Calculated properties

| compound | symmetry | case | functional | remark | result |
|---|---|---|---|---|---|
| NbMoS3Se | P3m1 | - | GFN1-xTB (tight binding) | without LO-TO splitting | highest optical phonon frequency at Γ 365 cm^-1 |
| AuCu3-type Ga₃Lu | - | [111] axis strained uniaxially by +4.5% | BLYP | without LO-TO splitting | highest optical phonon frequency at Γ 172 cm^-1 |
| Sn4SiGe3 | Cm | -1.5% biaxial strain in the (001) plane | optB88-vdW | - | average volume per atom 29.6 Å3/atom |
| Ga2S2Se | P-3m1 | - | RPBE | - | theoretical band gap 0.00 eV |
| HfN₆Ti₅ | P-6m2 | - | rSCAN | - | electronic density of states near the Fermi level (within about 0.4 eV) 0.340 states/eV per atom |
| As₂GaIn₂P | Imm2 | - | MACE-MPA-0 (machine-learned potential) | - | θD^el 252.8 K |
| ScLuAl2O6 | R3 | - | GGA-PBE | doubtful | directionally averaged hole effective mass (harmonic mean) 3.247 m_e |
| CNbTa | P3m1 | - | MACE-MPA-0 (machine-learned potential) | - | elastic stiffness coefficient c44 80.07 GPa; isotropic Poisson ratio (VRH) 0.322; isotropic aggregate VP 5.922 km/s; transverse wave speed cT in a polycrystalline solid 3.036 km/s; θD^el 421.1 K |
| NbWReS6 | - | sheet | HSE06@PBE | - | theoretical band gap 1.81 eV |
| Cl₂Cs₂F₄Si | I4/mmm | biaxially strained by +0.5% in the (110) plane | rSCAN | - | theoretical band gap 6.07 eV |
| B2 AuLi | - | biaxially strained by +2% in the (111) plane | r²SCAN | - | crystal density 11.26 g cm⁻³; (111) out-of-plane strain -0.999 % |
| BiO₆RuSc₂ | R3 | biaxially strained by +1.5% in the (0001) plane | MACE-MPA-0 (machine-learned potential) | - | average volume per atom 13.0 Å3/atom |
| ordered Ge₀.₅Si₀.₅O₂ | I4₁md | +1% strain along [110], no Poisson relaxation | HSE06@PBE | - | theoretical band gap 4.88 eV |
| In2Ga3AlN6 | Cm | -0.75% biaxial strain in the (100) plane | MACE-MPA-0 (machine-learned potential) | - | average volume per atom 12.7 Å3/atom |
| SnSi11 | Pmm2 | - | GFN1-xTB (tight binding) | - | average volume per atom 22.6 Å3/atom |
| OSn | - | 2D sheet, uniaxial strain of +4.8% parallel to the shortest primitive vector | LDA | - | conduction band minimum below the vacuum level 2.82 eV |
| BaGa₂O₆Zr | P4/mmm | - | PET-OMat-S (machine-learned potential) | - | average volume per atom 11.8 Å3/atom |
| C₅GeSi₂ | Cm | - | GFN1-xTB (tight binding) | - | average volume per atom 9.9 Å3/atom |
| Mn₃MoZn₄ | P4/mmm | - | GGA-PBE | - | electronic density of states near the Fermi level (within about 0.2 eV) 0.539 states/eV per atom; spin polarisation in the vicinity of the Fermi level -9.64 %; largest local spin magnetic moment μ_spin 3.112 μ_B |
| PbSn3O8 | Cmmm | - | GGA-PBE | - | GH 71.57 GPa; Young's modulus (Voigt–Reuss–Hill average) 185.7 GPa |
| AgLiO₆Ta₂ | R3 | - | GGA-PBEsol | - | ΔEf -2.40 eV atom⁻¹ |
| Fe₂PdPt | Cmmm | - | EAM (force field) | - | GH 58.09 GPa; Young's modulus (Voigt–Reuss–Hill average) 158.4 GPa; isotropic Poisson ratio (VRH) 0.364; isotropic aggregate VP 4.531 km/s; transverse wave speed cT in a polycrystalline solid 2.097 km/s; θD^el 299.2 K |
| ordered InAs₀.₅P₀.₅ | P-4m2 | [001] axis strained uniaxially by +1% | GGA-PBE | - | E_strained − E_unstrained 0.443 meV/atom; uniaxial tensile stress (negative in compression) 0.508 GPa |
| ordered Ge₀.₁₂₅Si₀.₈₇₅ | P-4m2 | biaxially strained by -2% in the (001) plane | Tersoff (force field) | - | lowest zone-centre optic mode frequency (negative when imaginary) 135.7 cm^-1 |